DFT results

We ran DFT (PBEsol) on TiRuNiAl (space group P4mm) and found that its lattice constant a is 3.038 Å, its lattice constant c is 5.691 Å, its density is 7.417 g/cm³, its mean distance to the nearest neighbour is 2.554 Å and its shortest distance between two atoms is 2.541 Å.
When yttrium orthoaluminate (YAlO<sub>3</sub>) (space group R-3c) is calculated with DFT (PBEsol), the lattice constant a is 5.257 Å, the lattice constant c is 12.60 Å, the density is 5.417 g/cm³, the mean distance to the nearest neighbour is 1.956 Å and the mean distance from Y to its 3 nearest neighbours is 2.230 Å. In the lab, YAlO3 (perovskite, Pnma) shows a density of 5.37 g/cm³ (single crystal).
When C15 NbCo<sub>2</sub> (space group Fd-3m) is calculated with DFT (PBE), the lattice constant a is 6.718 Å. In the lab, it shows a = 6.777 Å (MgCu2 type).
When Ag at the Mg position (site 3 of 3) in Mg<sub>3</sub>CdZn<sub>2</sub>O<sub>6</sub> (space group P3m1) (1/9 substitution) is calculated with DFT (PBE), the lattice constant a is 3.369 Å, the lattice constant c is 16.12 Å, the mean distance from the doped site to its 4 nearest neighbours is 2.248 Å and the change in volume per atom is 1.617 %.
We ran DFT (PBEsol) on Sn substituting for Bi (site 2 of 4) in a sheet of Bi4SSe5 (1 in 8) and found that its lattice constant a is 4.078 Å, its lattice constant b is 7.060 Å, its height between the outermost atoms is 7.044 Å, its mean distance from the doped site to its 6 nearest neighbours is 2.833 Å and its change in area per atom is -0.634 %.
We ran PBE+D3(BJ) on Cl at the Se position (site 1 of 2) in γ-indium monoselenide (space group R3m) (1/14 substitution) and found that its lattice constant a is 4.060 Å, its lattice constant c is 24.85 Å, its mean distance from the doped site to its 3 nearest neighbours is 2.730 Å and its change in volume per atom is 0.943 %.
We ran DFT (PBEsol) on Ga at the Al position in Ti<sub>4</sub>AlC<sub>2</sub>Sb (space group P-6m2) (1/4 substitution) and found that its lattice constant a is 3.117 Å, its lattice constant c is 13.38 Å, its mean distance from the doped site to its 12 nearest neighbours is 2.985 Å and its change in volume per atom is -0.259 %.
When a free-standing 2D crystal of ordered NbS<sub>0.5</sub>Te<sub>1.5</sub> is calculated with DFT (PBEsol), the lattice constant a is 3.507 Å, the lattice constant b is 6.155 Å, the mean distance to the nearest neighbour is 2.599 Å, the height between the outermost atoms is 3.849 Å and the mean distance from S to its 3 nearest neighbours is 2.415 Å.
When Pb at the Hf position in Hf<sub>2</sub>Zr<sub>2</sub>C<sub>3</sub>N (space group R-3m) (1/8 substitution) is calculated with r2SCAN meta-GGA, the lattice constant a is 3.311 Å, the lattice constant c is 32.47 Å, the mean distance from the doped site to its 6 nearest neighbours is 2.464 Å and the change in volume per atom is 2.251 %.
When γ-MoNi<sub>3</sub> is calculated with DFT (PBE), the lattice constant a is 4.237 Å, the lattice constant b is 5.030 Å, the lattice constant c is 4.464 Å, the density is 9.498 g/cm³, the mean distance to the nearest neighbour is 2.508 Å and the shortest distance between two atoms is 2.501 Å. As measured, it has a = 5.06 Å (oP8, on the paper's own axes).
When BeTa2 (space group I4/mcm) is calculated with DFT (PBEsol), the lattice constant a is 5.994 Å and the lattice constant c is 4.846 Å. When it is measured, a = 6.01, c = 4.89 Å (C16).
We ran PBE+D3(BJ) on ordered SnS<sub>1.75</sub>Se<sub>0.25</sub> (space group P3m1) and found that its lattice constant a is 3.685 Å, its lattice constant c is 23.26 Å, its density is 4.725 g/cm³, its mean distance to the nearest neighbour is 2.594 Å and its mean distance from Sn to its 6 nearest neighbours is 2.598 Å.
We ran DFT (PBE) on Bi at the Sr position in KSrCO<sub>3</sub>F (space group Amm2) (+2% (11-20) epitaxial strain, dopant fraction 1/4) and found that its lattice constant a is 4.862 Å, its lattice constant b is 5.202 Å, its lattice constant c is 9.411 Å, its mean distance from the doped site to its 8 nearest neighbours is 2.645 Å and its change in volume per atom is -0.804 %.
We ran DFT (PBE) on PtNiGeSi (space group Pmn2<sub>1</sub>) and found that its lattice constant a is 3.564 Å, its lattice constant b is 5.524 Å, its lattice constant c is 5.960 Å, its density is 10.03 g/cm³, its mean distance to the nearest neighbour is 2.393 Å and its shortest distance between two atoms is 2.350 Å.
When marcasite iron ditelluride is calculated with r2SCAN meta-GGA, the lattice constant a is 5.246 Å, the lattice constant b is 6.246 Å and the lattice constant c is 3.880 Å. When it is measured, a = 5.26 Å (ε, oP6, on the paper's own axes).
We ran r2SCAN meta-GGA on S at the Cl position in a sheet of cadmium(II) chloride (CdCl<sub>2</sub>) (1/24 substitution) and found that its lattice constant a is 3.865 Å, its height between the outermost atoms is 2.903 Å, its mean distance from the doped site to its 3 nearest neighbours is 2.591 Å and its change in area per atom is 0.773 %.
We ran DFT (PBE) on Zr<sub>2</sub>TiSnS<sub>8</sub> (space group C2/m) and found that its lattice constant a is 12.41 Å, its lattice constant b is 7.396 Å and its lattice constant c is 7.278 Å.
When ordered In<sub>0.5</sub>Ga<sub>0.5</sub>Se<sub>0.5</sub>Te<sub>0.5</sub> (space group R3m) is calculated with r2SCAN+D3(BJ), the lattice constant a is 4.047 Å and the lattice constant c is 25.35 Å.
When Sb at the Se position in ordered AlSe<sub>0.5</sub>S<sub>0.5</sub> (space group P-6m2) (-2.25% (0001) epitaxial strain, dopant fraction 1/8) is calculated with PBE+D3(BJ), the lattice constant a is 3.555 Å, the lattice constant c is 16.51 Å, the mean distance from the doped site to its 3 nearest neighbours is 2.671 Å and the change in volume per atom is 1.742 %.
We ran DFT-LDA on Sr2CuO4 (space group I4/mmm) and found that its lattice constant a is 3.791 Å, its lattice constant c is 12.01 Å, its density is 5.827 g/cm³, its mean distance to the nearest neighbour is 2.042 Å and its shortest distance between two atoms is 1.889 Å. In experiments on Sr2CuO4 (I4/mmm), a = 3.795, c = 12.507 Å (oxygen content 4-δ).
We ran DFT (PBE) on Sb substituting for Hf in HfNi3 (space group P63/mmc) (1 in 6) and found that its lattice constant a is 5.277 Å, its lattice constant c is 4.295 Å, its mean distance from the doped site to its 12 nearest neighbours is 2.657 Å and its change in volume per atom is 0.131 %.
When Ge substituting for Ga in Sc2InGaO6 (space group R3) (1 in 4) is calculated with DFT (PBEsol), the lattice constant a is 5.314 Å, the lattice constant c is 14.05 Å, the mean distance from the doped site to its 6 nearest neighbours is 2.059 Å and the change in volume per atom is 0.861 %.
When InGaS<sub>3</sub> (space group R3c) is calculated with DFT (PBE), the lattice constant a is 6.444 Å, the lattice constant c is 17.30 Å, the density is 4.496 g/cm³, the mean distance to the nearest neighbour is 2.455 Å and the mean distance from Ga to its 6 nearest neighbours is 2.527 Å.
We ran r2SCAN meta-GGA on Ge substituting for Al in YAl2 (space group Fd-3m) (1 in 16) and found that its lattice constant a is 7.837 Å, its mean distance from the doped site to its 6 nearest neighbours is 2.813 Å and its change in volume per atom is -0.494 %.